At the DFT (r2SCAN) level, BaNi3P8 (Cmcm) shows a magnetization M of 0.00 μB/atom. According to DFT (r2SCAN), LaLuTi2O5S2 (I4mm) has an ε_inf of 6.26, a lowest optical phonon frequency ω_opt(Γ) of 60 cm^-1 and a highest phonon frequency at Γ with the non-analytical term correction of 1024 cm^-1. According to anisotropic Eliashberg theory in r2SCAN, NbB2 (I41/amd) (spin-orbit: if heavy) has an anisotropic Migdal–Eliashberg critical temperature Tc (r²SCAN, SOC-corrected where applicable) of 9.8 K. According to DFT (PBEsol), the (021) facet of NbRuB2 (Pmc21) has a specific surface energy of 2.80 J/m2.